With OFR2, we obtain for Ta6C5N [Amm2, orthorhombic] (remark: doubtful: it includes the strain energy of another functional's geometry) a mixing energy relative to TaN and TaC in the P-62m structure of -20.53 meV/atom.